- TaWV$_2$Ge$_2$ (P4mm, tetragonal): HSE06 hybrid DFT density of states within about 0.4 eV of the Fermi level 0.479 states/eV per atom, highest zone-centre vibration of the computed cell 351.5 cm⁻¹